{"formula": "Bi3ScSe6", "sg": "R-3", "xc": "HSE06", "theoretical min. direct gap [eV]": 1.79, "theoretical band gap including spin-orbit coupling [eV]": 1.25}